DFT results

compound & case & method & remark & +1/0 CTL referenced to the VBM of amorphous Si$_3$N$_4$ [eV] \\
\hline
Si dangling bond (backed by three N) near the interface of SiO2 on Si3N4 (model 2) & 5.4 Å from interface 1 on the amorphous Si$_3$N$_4$ side & HSE06 hybrid DFT & one site in one model; a metastable level; this method missed its lab check & 1.80 \\